Calculated properties

We ran r2SCAN on the B_Si–S_C complex in 4H-SiC (4H polytype, charge +1, Cs symmetry, atom: the defect's B, with 3 C and 1 S as neighbours) and found that its largest eigenvalue of the on-site force-constant matrix (all other atoms held fixed) is 19.5 eV/Å², its middle eigenvalue of the on-site force-constant matrix with all other atoms held fixed is 18.9 eV/Å² and its lowest eigenvalue of the single-atom Hessian (all other atoms frozen) is 12.6 eV/Å².

We ran r2SCAN on Se on S's site next to interstitial H in 2H-MoS2 (P63/mmc) (2H polytype, at the measured lattice, charge 0, C1 symmetry, atom: the defect's H, with 1 S as neighbours) and found that its largest eigenvalue of the on-site force-constant matrix (all other atoms held fixed) is 15.6 eV/Å², its middle eigenvalue of the on-site force-constant matrix with all other atoms held fixed is 1.42 eV/Å², its lowest eigenvalue of the single-atom Hessian (all other atoms frozen) is 1.05 eV/Å² and its H − D isotopic difference in harmonic zero-point vibrational energy (ZPVE) is 57 meV.

We ran r2SCAN on the N_S–N_S complex in 2H-WS2 (P6_3/mmc, hexagonal) (2H polytype, at the measured lattice, charge 0, Cs symmetry, atom: one of the defect's two N, with 3 W as neighbours) and found that its largest eigenvalue of the on-site force-constant matrix (all other atoms held fixed) is 18.5 eV/Å², its middle eigenvalue of the on-site force-constant matrix with all other atoms held fixed is 17.7 eV/Å² and its lowest eigenvalue of the single-atom Hessian (all other atoms frozen) is 16.4 eV/Å².

We ran r2SCAN on the C_O–Si_Zr complex in monoclinic ZrO2 (charge -2, at a 4-fold site of O, C1 symmetry, atom: the defect's Si, with 3 O and 1 C as neighbours) (remark: the structure may be metastable in r2SCAN) and found that its largest eigenvalue of the on-site force-constant matrix (all other atoms held fixed) is 35.5 eV/Å², its middle eigenvalue of the on-site force-constant matrix with all other atoms held fixed is 34.5 eV/Å² and its lowest eigenvalue of the single-atom Hessian (all other atoms frozen) is 26.1 eV/Å².

We ran r2SCAN on the Ag_Zn–Si_Zn complex in ZnO (charge +2, C1 symmetry, atom: the defect's Si, with 4 O as neighbours) and found that its largest eigenvalue of the on-site force-constant matrix (all other atoms held fixed) is 43.4 eV/Å², its middle eigenvalue of the on-site force-constant matrix with all other atoms held fixed is 37.9 eV/Å² and its lowest eigenvalue of the single-atom Hessian (all other atoms frozen) is 37.2 eV/Å².

When the N_O–Si_Y complex in cubic Y2O3 (charge -2, C1 symmetry, atom: the defect's Si, with 1 N, 2 O and 3 Y as neighbours) is calculated with r2SCAN, the largest eigenvalue of the on-site force-constant matrix (all other atoms held fixed) is 33.2 eV/Å², the middle eigenvalue of the on-site force-constant matrix with all other atoms held fixed is 23.9 eV/Å² and the lowest eigenvalue of the single-atom Hessian (all other atoms frozen) is 19.9 eV/Å².

When the Be_In–P_In complex in InP (charge 0, Cs symmetry, atom: the defect's P, with 4 P as neighbours) is calculated with r2SCAN (remark: further local modes may be missing), the largest eigenvalue of the on-site force-constant matrix (all other atoms held fixed) is 9.91 eV/Å², the middle eigenvalue of the on-site force-constant matrix with all other atoms held fixed is 9.22 eV/Å² and the lowest eigenvalue of the single-atom Hessian (all other atoms frozen) is 6.27 eV/Å².

When Si on Al's site next to interstitial H in rhombohedral LaAlO3 (R-3c) (charge 0, C1 symmetry, atom: the defect's H, with 1 Al, 2 O and 2 La as neighbours) is calculated with r2SCAN (remark: may depend on the cell's size and k-points), the largest eigenvalue of the on-site force-constant matrix (all other atoms held fixed) is 9.02 eV/Å², the middle eigenvalue of the on-site force-constant matrix with all other atoms held fixed is 6.66 eV/Å², the lowest eigenvalue of the single-atom Hessian (all other atoms frozen) is 5.18 eV/Å² and the H − D isotopic difference in harmonic zero-point vibrational energy (ZPVE) is 73 meV.

When Si on Hf's site next to a vacancy of O in HfZrO4 (Pc) (polar orthorhombic phase, Hf and Zr in alternate (001) planes, charge -2, at a 3-fold site of O, C1 symmetry, atom: the defect's Si, with 2 O, 1 Zr and 1 Hf as neighbours) is calculated with r2SCAN, the largest eigenvalue of the on-site force-constant matrix (all other atoms held fixed) is 22.4 eV/Å², the middle eigenvalue of the on-site force-constant matrix with all other atoms held fixed is 19.7 eV/Å² and the lowest eigenvalue of the single-atom Hessian (all other atoms frozen) is 5.16 eV/Å².

When the P_N–Ga_i complex in GaN (charge +1, C1 symmetry, atom: the defect's P, with 5 Ga as neighbours) is calculated with r2SCAN, the largest eigenvalue of the on-site force-constant matrix (all other atoms held fixed) is 24.3 eV/Å², the middle eigenvalue of the on-site force-constant matrix with all other atoms held fixed is 17.3 eV/Å² and the lowest eigenvalue of the single-atom Hessian (all other atoms frozen) is 15.9 eV/Å².

We ran r2SCAN on C on O's site next to N on O's site in beta-Ga2O3 (C2/m) (charge +1, at a 3-fold site of O, C1 symmetry, atom: the defect's N, with 1 C and 2 Ga as neighbours) and found that its largest eigenvalue of the on-site force-constant matrix (all other atoms held fixed) is 54.4 eV/Å², its middle eigenvalue of the on-site force-constant matrix with all other atoms held fixed is 23.3 eV/Å² and its lowest eigenvalue of the single-atom Hessian (all other atoms frozen) is 8.76 eV/Å².